Simulation summary

Crystal	System	Method	Remark	Harmonic vibrational frequency of the O-H stretch [cm^-1]	d(O–H) [Å]	net atomic charge of H from Bader analysis [e]
H at an interstitial site in amorphous InGaZnO<sub>4</sub> formed by cooling at 270 K/ps	charge -1, as a hydroxyl whose O is bonded to Zn at 2.03 Å, Zn at 2.05 Å, In at 2.21 Å, with the next O 2.58 Å from H	r²SCAN	a learned potential made the glass; this method's wavenumbers just missed their lab check	3710	0.968	0.57